Within PBEsol+D3, cubic potassium germanium triiodide is found to have a hole effective mass (harmonic mean over directions) of 0.032 m₀.
Within PBE+D2, H2 O1 Sn2 (space group No. 12) is found to have a hole effective mass (harmonic mean over directions) of 0.297 m₀.
Al1 Ga3 Se6 (space group No. 8) was studied in RPBE+D3 (remark: doubtful), where its hole effective mass (harmonic mean over directions) equals 0.815 m₀.
K1 La1 S4 Si1 (space group No. 11) (uniaxially strained by -1% along [100]) was studied in DFT-PBEsol (remark: doubtful), where its hole effective mass (harmonic mean over directions) equals 0.625 m₀.
Within r2SCAN+rVV10, B1 N2 Sc1 (space group No. 31) is found to have a hole effective mass (harmonic mean over directions) of 0.460 m₀.
Al5 Ga1 P6 (space group No. 8) (+2% equibiaxial strain in (100)) was studied in GLLB-SC, where its hole effective mass (harmonic mean over directions) equals 0.384 m₀.
Mo2 S7 Se1 W2 (space group No. 6) was studied in GFN1-xTB (tight binding) (remark: doubtful: it relaxed to a cell whose proportions differ from the given one's by over 8%), where its hole effective mass (harmonic mean over directions) equals 0.867 m₀, its shear modulus (VRH average) equals 31.30 GPa, its Young's modulus E in the Hill approximation equals 79.36 GPa and its Poisson's ratio (Voigt–Reuss–Hill average) equals 0.268.
Ga6 In1 N8 Sc1 (space group No. 166) was studied in DFT-PBE, where its hole effective mass (harmonic mean over directions) equals 0.671 m₀.
Al1 O6 Sr2 V1 (space group No. 225) was studied in DFT-PBEsol, where its hole effective mass (harmonic mean over directions) equals 1.055 m₀.
P1 Pb1 Sb1 Sn1 (space group No. 160) was studied in PBE+D3(BJ), where its hole effective mass (harmonic mean over directions) equals 0.261 m₀.
K2 S7 Sb4 (space group No. 15) was studied in DFT-r2SCAN (remark: doubtful), where its hole effective mass (harmonic mean over directions) equals 2.071 m₀.
Within rSCAN, cotunnite (lead dichloride) (space group No. 62) (+1.2% equibiaxial strain in (010)) is found to have a hole effective mass (harmonic mean over directions) of 3.477 m₀.
Within GLLB-SC, Al1 Ga1 In2 N4 (space group No. 6) is found to have a hole effective mass (harmonic mean over directions) of 0.433 m₀.
Within PBE+U, C2 Ge1 O6 (space group No. 21) (remark: doubtful) is found to have a hole effective mass (harmonic mean over directions) of 2.205 m₀.
Br12 Cs4 In1 Nb1 (space group No. 166) (uniaxially strained by +1.6% along [11$\bar{2}$0]) was studied in DFT-PBE (remark: doubtful), where its hole effective mass (harmonic mean over directions) equals 2.210 m₀.
Within DFT-r2SCAN, S2 Se1 Zn3 (space group No. 8) (uniaxially strained by -2.4% along [100], zero transverse strain) is found to have a hole effective mass (harmonic mean over directions) of 0.426 m₀, a strain energy of 5.102 meV per atom and an axial stress under uniaxial loading (tensile positive) of -3.172 GPa.